First-principles data

We ran DFT-LDA on Mn₂CoNi [C2/m, monoclinic] and found that its density of states within about 0.4 eV of the Fermi level is 1.369 states/eV per atom. When NbNiAl2 [P4/mmm] is calculated with rVV10, the density of states within about 0.4 eV of the Fermi level is 0.410 states/eV per atom. We ran HSE on CoPt₂Rh₁₂ [I4/m, tetragonal] and found that its density of states within about 0.4 eV of the Fermi level is 0.831 states/eV per atom, its spin polarisation near the Fermi level is 2.93 %, its largest spin moment on one atom is 2.499 μB and its energy of mixing from PtRh4 and CoRh4 in the I4/m structure is -14.53 meV/atom. When the Sb_Si defect (next to 3 Hf and 6 Pt) in Hf₃Pt₄Si₄ [C2/m, monoclinic] (1 in 12) is calculated with rev-vdW-DF2, the density of states within about 0.4 eV of the Fermi level is 0.340 states/eV per atom. When ZrTi2N3 [P-3m1] is calculated with GGA-PBEsol, the density of states within about 0.4 eV of the Fermi level is 0.377 states/eV per atom. We ran HISS on SrAuF₄ [I4/mcm, tetragonal] and found that its density of states within about 0.4 eV of the Fermi level is 0.443 states/eV per atom. When the Hg_In defect (next to 11 Ag and 1 In) in Ag₁₃In₃ [Amm2, orthorhombic] (1 in 6) is calculated with r²SCAN+SOC (remark: doubtful), the density of states within about 0.4 eV of the Fermi level is 0.252 states/eV per atom. When the Al_P× defect in B8 aluminum monophosphide (72-atom cell) is calculated with WC, the density of states within about 0.4 eV of the Fermi level is 0.151 states/eV per atom. When TiNb₂Co₄Ag [C2/m, monoclinic] is calculated with GGA-PBEsol, the density of states within about 0.4 eV of the Fermi level is 0.863 states/eV per atom, the spin polarisation near the Fermi level is 11.76 %, the largest spin moment on one atom is 0.919 μB and the energy of mixing from Ti3Co4Ag and Nb3Co4Ag in the R-3m structure is -11.85 meV/atom. We ran GGA-PBEsol on the Pt_Ni× defect (site 3 of 3) in Fe₂Pt₃Ni₃ [Pmmm, orthorhombic] (32-atom cell) and found that its density of states within about 0.4 eV of the Fermi level is 0.973 states/eV per atom, its spin polarisation near the Fermi level is -49.30 %, its net spin moment of the cell is 37.29 μB and its largest spin moment on one atom is 3.081 μB. We ran MS-PBEl on a neutral Zr vacancy in Zr2BTe [P63/mmc] (32-atom cell) and found that its density of states within about 0.4 eV of the Fermi level is 0.472 states/eV per atom. When Y₇Ni₂TeSe [Imm2, orthorhombic] is calculated with SOGGA, the density of states within about 0.4 eV of the Fermi level is 0.934 states/eV per atom. When a neutral Ge vacancy (5-fold site) in SrMg4Ge3 [P4/mmm] (32-atom cell) is calculated with r²SCAN (remark: doubtful: the average over energy may be far from the value at the Fermi level itself, and can even change the other way), the density of states within about 0.4 eV of the Fermi level is 0.151 states/eV per atom. When the Pd_As× defect in CoPd₅As [P4/mmm, tetragonal] (28-atom cell) is calculated with GGA-PBEsol, the density of states within about 0.4 eV of the Fermi level is 0.977 states/eV per atom, the net spin moment of the cell is 0.000 μB and the largest spin moment on one atom is 2.178 μB. We ran r²SCAN+SOC on a neutral Sr vacancy in SrRu2IrGa4 [R-3m] (32-atom cell) and found that its density of states within about 0.4 eV of the Fermi level is 0.529 states/eV per atom. When YSc₂Pd₄In [R-3m, rhombohedral] is calculated with HISS, the density of states within about 0.4 eV of the Fermi level is 0.438 states/eV per atom.